Computed values

reaction MoH2(EtCp)2(g) + 7 HCHO(g) → Mo(s) + 7 C2H2(g) + 7 CO(g) + 10 H2(g) by r2SCAN+rVV10//rev-vdW-DF2 (remark: this method missed its lab check, putting depositions too far uphill) => electronic energy of reaction 21.90 eV, ΔG at 200 °C with each gas at 1 bar 8.64 eV, ΔG at 300 °C with each gas at 1 bar 6.36 eV, ΔG at 400 °C with each gas at 1 bar 4.06 eV
net ALD reaction MoBr4(g) + 4 SiH3CH3(g) → MoSi2(s) + 4 CH3(g) + 6 H2(g) + 2 SiBr2(g) by RPBE//rev-vdW-DF2 (remark: this method missed its lab check, putting depositions too far uphill) => electronic energy of reaction 7.57 eV, ΔG at 200 °C with each gas at 1 bar 2.70 eV, ΔG at 300 °C with each gas at 1 bar 1.84 eV, ΔG at 400 °C with each gas at 1 bar 0.96 eV
reaction 7/3 AlH3(N(CH3)3)(g) + 1/3 [CuI]3(g) → CuAl2(s) + 1/3 AlI3(g) + 7/3 N(CH3)3(g) + 7/2 H2(g) by RPBE//rev-vdW-DF2 (remark: this method missed its lab check, putting depositions too far uphill) => electronic energy of reaction -1.48 eV, ΔG at 200 °C with each gas at 1 bar -3.54 eV, ΔG at 300 °C with each gas at 1 bar -3.94 eV, ΔG at 400 °C with each gas at 1 bar -4.34 eV
reaction Rh(C2H4)2(acac)(g) + 43/2 O3(g) → Rh(s) + 7 CO2(g) + 2 CO(g) + 43/2 O2(g) + 15/2 H2O(g), acac: acetylacetonate by optB88-vdW//rev-vdW-DF2 (remark: this method missed its lab check, putting depositions too far uphill) => electronic energy of reaction -72.07 eV, ΔG at 200 °C with each gas at 1 bar -82.66 eV, ΔG at 300 °C with each gas at 1 bar -84.90 eV, ΔG at 400 °C with each gas at 1 bar -87.09 eV
reaction Co(acac)2(g) + AlI3(g) → CoAl(s) + 2 CH3CHCH2(g) + 11/3 CO(g) + 3/2 I2(g) + 1/3 CH4(g) + 1/3 H2O(g), acac: acetylacetonate by r2SCAN+rVV10//rev-vdW-DF2 (remark: this method missed its lab check, putting depositions too far uphill) => electronic energy of reaction 7.13 eV, ΔG at 200 °C with each gas at 1 bar 2.36 eV, ΔG at 300 °C with each gas at 1 bar 1.45 eV, ΔG at 400 °C with each gas at 1 bar 0.56 eV
reaction IrF6(g) + 3 H2O(g) → Ir(s) + 3/2 O2(g) + 6 HF(g) by rev-vdW-DF2 (remark: this method missed its lab check, putting depositions too far uphill) => electronic energy of reaction 1.29 eV, ΔG at 200 °C with each gas at 1 bar -1.23 eV, ΔG at 300 °C with each gas at 1 bar -1.71 eV, ΔG at 400 °C with each gas at 1 bar -2.20 eV
the reaction Ru(EtCp)2(g) + 5 H2(g) → Ru(s) + 7 C2H4(g) by r2SCAN+rVV10//rev-vdW-DF2 (remark: this method missed its lab check, putting depositions too far uphill) => electronic energy of reaction 2.46 eV, ΔG at 200 °C with each gas at 1 bar 1.15 eV, ΔG at 300 °C with each gas at 1 bar 0.77 eV, ΔG at 400 °C with each gas at 1 bar 0.42 eV
reaction Ru(EtCp)2(g) + 1/2 [AlH(CH3)2]3(g) → RuAl(s) + 1/2 Al(CH3)3(g) + 2 cyclo[C(CHCH3)CHCHCHCH](g) + H2(g) + 3/2 CH4(g) by optB88-vdW//rev-vdW-DF2 (remark: this method missed its lab check, putting depositions too far uphill) => electronic energy of reaction 0.86 eV, ΔG at 200 °C with each gas at 1 bar -1.83 eV, ΔG at 300 °C with each gas at 1 bar -2.34 eV, ΔG at 400 °C with each gas at 1 bar -2.84 eV
the reaction PtCl2(CO)2(g) + 2 SiH3CH3(g) → PtSi(s) + SiCl2(g) + 2 CO(g) + 3 H2(g) + 2 CH3(g) by RPBE//rev-vdW-DF2 (remark: this method missed its lab check, putting depositions too far uphill) => electronic energy of reaction 3.96 eV, ΔG at 200 °C with each gas at 1 bar 0.35 eV, ΔG at 300 °C with each gas at 1 bar -0.31 eV, ΔG at 400 °C with each gas at 1 bar -0.96 eV
reaction 33/5 Al3Sc(s) + ScCp3(g) → 99/20 Al4C3(s) + 1/20 Sc2C3(s) + 15/2 ScH2(s) by RPBE//rev-vdW-DF2 (remark: this method missed its lab check, putting depositions too far uphill) => electronic energy of reaction -2.11 eV, ΔG at 200 °C with each gas at 1 bar -1.65 eV, ΔG at 300 °C with each gas at 1 bar -1.20 eV, ΔG at 400 °C with each gas at 1 bar -0.75 eV
reaction 5/3 CuAl2(s) + AlH(CH3)2(g) → 2/3 Al4C3(s) + 5/3 CuAl(s) + 7/2 H2(g) by r2SCAN+rVV10//rev-vdW-DF2 (remark: this method missed its lab check, putting depositions too far uphill) => electronic energy of reaction -0.70 eV, ΔG at 200 °C with each gas at 1 bar -2.04 eV, ΔG at 300 °C with each gas at 1 bar -2.22 eV, ΔG at 400 °C with each gas at 1 bar -2.40 eV
reaction 3 RhF6(g) + 17/4 Si2H6(g) → Rh3Si4(s) + 9/2 SiF4(g) + 51/4 H2(g) by RPBE//rev-vdW-DF2 (remark: this method missed its lab check, putting depositions too far uphill) => electronic energy of reaction -48.23 eV, ΔG at 200 °C with each gas at 1 bar -53.29 eV, ΔG at 300 °C with each gas at 1 bar -54.25 eV, ΔG at 400 °C with each gas at 1 bar -55.23 eV